Computed values

DFT (PBEsol) gives La2Ni3Si in P-6m2 (remark: without LO-TO splitting) a highest zone-center phonon of 325 cm⁻¹.

hybrid DFT (HSE06) gives tungsten(IV) telluride in R3m (biaxially strained by +3% in the (0001) plane) a calculated smallest direct gap of 1.119 eV.

hybrid DFT (HSE06) gives CdIn4O8Zn in R3m (biaxially strained by +0.8% in the (0001) plane) a lowest optical phonon at the zone centre (negative if imaginary) of 79.19 cm⁻¹.

LAK predicts that sodium nitrite in Amm2 has a formation energy of -0.91 eV per atom. In experiments on NaNO2 (rhombic, Imm2), the formation enthalpy is -359 kJ/mol (298 K).

hybrid DFT (HSE06) predicts that Ba2ScAsO6 in Fm-3m has a calculated band gap of 4.64 eV.

DFT-LDA predicts that ScTe2 in P-1 has a density of states within about 0.4 eV of the Fermi level of 0.292 states/eV per atom.

DFT (r2SCAN) gives Cs2Se3Zr in Cmcm a volume of 38.0 Å³ per atom.

DFT (PBEsol) gives CNb2Sb MAX phase a bulk modulus of 190 GPa.

DFT (PBEsol) predicts that CdF6Ru in R-3 has a lowest optical phonon at the zone centre (negative if imaginary) of 105.1 cm⁻¹.

PET-OMat-S+D3(BJ) (machine-learned potential) gives Al3AsPSb in Cm (+6.75% shear, axes [010] and [001]) (remark: without LO-TO splitting) a highest zone-center phonon of 423 cm⁻¹.

hybrid DFT (HSE06) gives aluminium thiophosphate in I-4 (biaxially strained by +1% in the (001) plane) a calculated smallest direct gap of 3.820 eV.

DFT (PBEsol) predicts that AuNiPdSn2 in P3m1 (biaxially strained by -0.5% in the (10-10) plane) (remark: without LO-TO splitting) has a highest zone-center phonon of 212 cm⁻¹.